Simulation summary

crystal, space group, functional, result
monoclinic LiCdPuO₅, "C2/c, monoclinic", r2SCAN shifted to the HSE06 gap, threshold energy for direct absorption of 1 per micrometer 2.99 eV; calculated optical absorption onset relative to E_g 0.18 eV; threshold energy for direct absorption of 10 per micrometer 3.22 eV; direct optical absorption coefficient α at λ = 589 nm 0.00 per μm; theoretical maximum power conversion efficiency of a 0.5 μm thick solar cell from direct absorption 4.8 %
Mg5Au4Zn4, I4/m, DFT-r2SCAN, calculated electronic band gap E_g with SOC included 0.00 eV
orthorhombic Mg₂Pd₈Se, "Immm, orthorhombic", DFT-r2SCAN, real part of the dielectric constant at a wavelength of 633 nm -2.8; imaginary dielectric function ε_2(633 nm) 19
Y2NiRhGa4, Amm2, DFT-r2SCAN, "hyperbolic bandwidth 0.00 eV; mean ε2 over 800–2500 nm (interband only, no Drude term) 29"